Calculated properties

Q: What does r2SCAN meta-GGA give for C₃Ga₂Ta₅ (space group R-3m, #166)?
A: The density is 13.26 g/cm3, the decomposition energy (negative if stable) is 0 meV per atom, the atomisation energy per atom is 7.44 eV per atom and the D(E_F) is 0.20 per eV per atom.

Task: estimate the r2SCAN+rVV10 result for Mg₃Se₂Te (space group Cc, #9).
Answer: density 3.51 g/cm3, decomposition energy (negative if stable) 27 meV per atom and atomisation energy per atom 3.52 eV per atom

Task: estimate the r2SCAN+rVV10 result for In₆PtSr (space group P4/mmm, #123).
Answer: density 7.92 g/cm3, decomposition energy (negative if stable) 6 meV per atom, atomisation energy per atom 3.46 eV per atom and D(E_F) 0.31 per eV per atom

Task: estimate the r2SCAN+rVV10 result for C₂Ge₂La₅ (space group Pnma, #62).
Answer: density 6.26 g/cm3, decomposition energy (negative if stable) 88 meV per atom, atomisation energy per atom 5.54 eV per atom and D(E_F) 0.56 per eV per atom